According to r²SCAN, a neutral arsenic monovacancy (VAs) (next to 3 Al and 1 Ga) in GaAl$_2$As$_3$ (gallium aluminum arsenide) (Cmc2$_1$, no. 36) (72-atom cell) has a calculated widest gap near the Fermi level of 0.776 eV and a calculated gap between filled and empty levels of 0.000 eV.
At the PBEsol level, the (11-20) surface of AlB2-type HfB$_2$ (7.8 Å film) shows a work function of 4.33 eV. Experiment gives HfB2 (P6/mmm) a work function of 3.83 eV.
At the PBEsol+DMFT level, B substituting for N (next to 3 Hf and 3 Zr) in HfZrNbN2 (R3m) (12.5% B) shows a largest lasting moment of a d shell in the paramagnet of 0.087 μB and a largest instantaneous moment of a d shell of 1.687 μB.
At the HSE06 level, the (10-10) surface of Y6PdBi2 (P-62m) (7.2 Å film) shows a density of states within about 0.2 eV of the Fermi level of 0.791 states/eV per atom.